DFT results

crystal  symmetry  system  functional  result
CaPt2Ga2(100) surface  I4/mmm, no. 139  8.2 Å thick film  GGA-PBEsol  N(E) within ~0.2 eV of E_F 0.443 states/eV per atom
Cu4ZnAl3  Pmma, no. 51  point defect V_Zn^0, periodic cell with 32 atoms  HSE06  N(E) within ~0.4 eV of E_F 0.172 states/eV per atom
Sc4HfCu5(101) surface  P4/mmm, no. 123  9.4 Å thick film  GGA-PBEsol  surface energy γ 1.89 J/m2
ScSH  P-6m2  (11-20) surface, 6.9 Å film  GGA-PBEsol  surface energy γ 1.34 J/m2